{"formula": "hexagonal WHfN2", "sg": "P-6m2", "case": "O_N, 25% O-doped", "xc": "PBEsol", "DOS within ~0.4 eV of EF [states/eV per atom]": 0.403}
{"formula": "monoclinic WCrTa2N4", "sg": "Pm", "xc": "PBEsol", "DOS within ~0.4 eV of EF [states/eV per atom]": 0.414, "spin polarization around the Fermi energy [%]": 55.32, "maximum local spin moment [μ_B]": 1.577, "E_mix (ref. TaWN2 and TaCrN2, both P-6m2) [meV atom⁻¹]": -38.32}
{"formula": "hexagonal CrMo3N4", "sg": "P-6m2", "case": "H_i×, supercell size: 32 atoms", "xc": "PBEsol", "DOS within ~0.4 eV of EF [states/eV per atom]": 0.546}
{"formula": "CoNi3Si8", "sg": "Pmmm", "case": "Mn substituting for Ni (site 1 of 2), 1 in 6", "xc": "LDA", "DOS within ~0.4 eV of EF [states/eV per atom]": 0.284}
{"formula": "monoclinic ordered PtPdGe0.5Si1.5", "sg": "Pm", "case": "Bi_Si (site 3 of 3), 8.33% Bi-doped, at a (001) biaxial strain of -1.6% (ordered structure's axes)", "xc": "PBEsol", "DOS within ~0.4 eV of EF [states/eV per atom]": 0.319}
{"formula": "hexagonal V2Ti3Si3", "sg": "P6_3/mcm", "xc": "optB88-vdW", "remark": "doubtful: the average over energy may be far from the value at the Fermi level itself, and can even change the other way", "DOS within ~0.4 eV of EF [states/eV per atom]": 0.703}
{"formula": "cubic WRbO3", "sg": "Pm-3m", "xc": "r2SCAN+rVV10", "DOS within ~0.4 eV of EF [states/eV per atom]": 0.204}
{"formula": "Pb2TiNbO6", "sg": "P4/mmm", "case": "neutral O vacancy (next to 2 Nb), 30-atom cell", "xc": "PBEsol", "DOS within ~0.4 eV of EF [states/eV per atom]": 0.287}
{"formula": "Hf2TiN3", "sg": "I4/mmm", "xc": "PBE", "DOS within ~0.4 eV of EF [states/eV per atom]": 0.366}
{"formula": "ZrSi2-type hafnium disilicide", "case": "O_i×, supercell size: 30 atoms", "xc": "PBEsol", "DOS within ~0.4 eV of EF [states/eV per atom]": 0.252}
{"formula": "L10 GaTi", "case": "V_Ga×, supercell size: 32 atoms", "xc": "PBEsol", "DOS within ~0.4 eV of EF [states/eV per atom]": 0.778}
{"formula": "Ti6Ni16Ge7", "sg": "Fm-3m", "xc": "r²SCAN", "DOS within ~0.4 eV of EF [states/eV per atom]": 0.653}
{"formula": "A15 Mo3Al", "sg": "Pm-3n", "case": "neutral Mo-on-Al antisite, 32-atom cell", "xc": "PBE", "DOS within ~0.4 eV of EF [states/eV per atom]": 0.544}
{"formula": "hexagonal MoSiC2", "sg": "P6_3mc", "case": "N_C (next to 1 Mo and 3 Si), 25% N-doped", "xc": "r²SCAN", "DOS within ~0.4 eV of EF [states/eV per atom]": 0.475}
{"formula": "Ag", "sg": "Fm-3m", "xc": "r2SCAN+rVV10", "remark": "doubtful", "DOS within ~0.4 eV of EF [states/eV per atom]": 0.267}
{"formula": "rocksalt hafnium carbide", "sg": "Fm-3m", "case": "O_C, 1 of 16 replaced", "xc": "PBE", "remark": "doubtful: the k-mesh, or the interpolation on it, may be too coarse", "DOS within ~0.4 eV of EF [states/eV per atom]": 0.166}
{"formula": "rhombohedral Ti2CN", "sg": "R-3m", "case": "P_C, 1 of 7 replaced", "xc": "LDA", "DOS within ~0.4 eV of EF [states/eV per atom]": 0.327}
{"formula": "famatinite (Cu3SbS4)", "case": "Sn_Sb, 1 of 4 replaced", "xc": "optB88-vdW", "DOS within ~0.4 eV of EF [states/eV per atom]": 0.346}
{"formula": "trigonal Ge3Si2C", "sg": "P3m1", "case": "Bi_Ge (next to 3 Ge and 1 Si), 1 of 12 replaced", "xc": "PBE", "DOS within ~0.4 eV of EF [states/eV per atom]": 0.181}
{"formula": "orthorhombic NbHf2N3", "sg": "Immm", "case": "V_N× (site 1 of 2), supercell size: 30 atoms", "xc": "PBEsol", "DOS within ~0.4 eV of EF [states/eV per atom]": 0.331}
{"formula": "SnGe3", "sg": "P3m1", "xc": "optB88-vdW", "DOS within ~0.4 eV of EF [states/eV per atom]": 0.132}
{"formula": "Ba2FeTaO6", "sg": "P4/mmm", "case": "N substituting for O (next to 1 Fe and 1 Ta), 16.7% N", "xc": "BLYP", "DOS within ~0.4 eV of EF [states/eV per atom]": 0.187, "spin polarization around the Fermi energy [%]": -43.66, "total spin moment per cell [μ_B]": 3.279, "maximum local spin moment [μ_B]": 2.679}
{"formula": "cubic Cu3Pt", "sg": "Pm-3m", "xc": "r²SCAN", "DOS within ~0.4 eV of EF [states/eV per atom]": 0.381}
{"formula": "orthorhombic Ti3NbSi2Ge2", "sg": "Pmmm", "case": "Al_Ge, 25% Al-doped", "xc": "MS2", "DOS within ~0.4 eV of EF [states/eV per atom]": 0.576}
{"formula": "triclinic Ti4Hf2C3N3", "sg": "P1", "xc": "PBEsol", "DOS within ~0.4 eV of EF [states/eV per atom]": 0.294}
{"formula": "trigonal ordered Hf0.5Ti0.5Se2", "sg": "P-3m1", "case": "Hf_i×, supercell size: 24 atoms", "xc": "r²SCAN", "DOS within ~0.4 eV of EF [states/eV per atom]": 0.386}
{"formula": "tetragonal ordered Zr0.5Ti0.5N", "sg": "P4/mmm", "case": "V_Zr×, supercell size: 32 atoms", "xc": "r²SCAN", "DOS within ~0.4 eV of EF [states/eV per atom]": 0.393}
{"formula": "ZrTi3Si8", "sg": "Cm", "case": "neutral Ti vacancy (site 1 of 2), 24-atom cell", "xc": "LAK", "DOS within ~0.4 eV of EF [states/eV per atom]": 0.280}
{"formula": "monoclinic ordered TiGe0.5Si1.5", "sg": "C2", "xc": "PBEsol", "DOS within ~0.4 eV of EF [states/eV per atom]": 0.352}
{"formula": "CuAl2O4", "sg": "Fd-3m", "xc": "PBE", "remark": "doubtful: the average over energy may be far from the value at the Fermi level itself, and can even change the other way", "DOS within ~0.4 eV of EF [states/eV per atom]": 0.447, "spin polarization around the Fermi energy [%]": -76.50}
{"formula": "TiNbRu4Al2", "sg": "R-3m", "case": "Hf substituting for Nb, 1 in 4", "xc": "PBE", "remark": "doubtful", "DOS within ~0.4 eV of EF [states/eV per atom]": 0.548}
{"formula": "Nb2CSn MAX phase", "sg": "P63/mmc", "case": "neutral C interstitial, 32-atom cell", "xc": "r2SCAN+rVV10", "DOS within ~0.4 eV of EF [states/eV per atom]": 0.478}